First-principles data

SiH3CH3/Mo3Si(110) (Si termination, CO precoverage 3.0 nm⁻²), supercell area of 1.35 nm² by rev-vdW-DF2 -> net Bader charge of the adsorbate -0.26 e, ΔΦ (after minus before adsorption) -0.25 eV, maximum harmonic vibrational wavenumber of the adsorbate 3026 cm-1
hydroxylated α-Al2O3(1-102) with terminal and bridging OH densities of 4.1 and 4.1 nm⁻² respectively, ordered monolayer of the aminosilane C10H17NSi (O-H* + R-SiMe2(NMe2) → O-SiMe2R* + HNMe2, R = phenyl), coverage 2.74 molecules nm⁻², 2 per surface cell by optB88-vdW on rev-vdW-DF2 geometries (remark: this kind of calculation missed its lab check; such changes were mostly too negative) -> work function shift relative to the uncoated surface, from the vacuum potential step in the absence of band bending 0.11 eV